Formula & Symmetry & Functional & Remark & Energy relative to the P63mc phase [meV atom⁻¹] \\
\hline
C1 Si1 & P-6m2 & WC & doubtful: it includes the strain energy of another functional's geometry & 1269 \\
15R-ZnS & - & r2SCAN & - & 0.35 \\